DFT results

Compound, Symmetry, Method, Remark, "E_mix (ref. CsKNa2Te2 and CsKLi2Te2, both P4mm) [meV atom⁻¹]"
Cs2K2Na3LiTe4, Fmm2, HISS, doubtful: it includes the strain energy of another functional's geometry, 9.174